PET-MAD (a learned potential) predicts that a (11-24) grain boundary in Ru with O in hole 1 has a segregation energy per defect of -0.97 eV and an excess volume of 0.418 Å.
PET-MAD (a learned potential, grain ang: 20, relaxed ang: 14) gives the S-doped Mo Σ5(310) grain boundary (substitution at the loose site) a segregation energy per defect of -2.16 eV and an excess volume of 0.984 Å.
DFT-r2SCAN predicts that a (112̄2) ruthenium grain boundary with the atoms at its large-volume site and its small-volume site removed has a segregation energy per defect of -1.72 eV, a boundary energy of 2.248 J/m², an excess volume of 0.338 Å and a specific resistance of 0.612 fΩ m².
r²SCAN (VASP, on a learned potential's structure, cutoff ev: 450, mesh ang: 32) predicts that the Σ5(100) twist GB of Cu co-doped with C in interstitial position 1 and S on the tight Cu site has a segregation energy per defect of -0.66 eV.
r²SCAN (VASP, on a learned potential's structure, cutoff ev: 450, mesh ang: 32) gives the Cu Σ11(113) grain boundary with O substituted at the tight site in a 2-fold supercell a segregation energy per defect of -0.0500 eV and a boundary energy of 0.33 J/m².
DFT-r2SCAN predicts that a Σ11(113) grain boundary in Rh with B at interstitial site 1 and H at interstitial site 2 has a segregation energy per defect of -0.41 eV, a boundary energy of -0.59 J/m², an excess volume of 0.661 Å and a specific resistance of 0.414 fΩ m².
DFT-r2SCAN predicts that a Σ5(310) grain boundary in Mo with its tight atom taken out, in a 3-fold cell has a segregation energy per defect of -0.542 eV, a boundary energy of 2.68 J/m², an excess volume of 0.449 Å and a specific resistance of 0.869 fΩ m².
r²SCAN (VASP, on a learned potential's structure, cutoff ev: 450, mesh ang: 32) predicts that a Σ13(320) grain boundary in Cu with S in hole 1 has a segregation energy per defect of -1.09 eV.
r²SCAN (VASP, on a learned potential's structure, cutoff ev: 450, mesh ang: 32, semicore: True) gives a (11-23) grain boundary in Ru with P in hole 2 a segregation energy per defect of -1.90 eV.
DFT-r2SCAN predicts that the Ru (202̄1) grain boundary with S at interstitial site 3 has a segregation energy per defect of -0.72 eV, a boundary energy of 0.53 J/m², an excess volume of 0.602 Å and a specific resistance of 0.704 fΩ m².
r²SCAN (VASP, on a learned potential's structure, coarse mesh, spin orbit: True) predicts that the S-doped Ir Σ5(210) grain boundary (substitution at the loose site) has a segregation energy per defect of -2.17 eV.
PET-MAD (a learned potential) predicts that a Σ9(221) grain boundary in Cu with C in hole 3, in a 3-fold cell has a segregation energy per defect of -0.49 eV and an excess volume of 0.302 Å.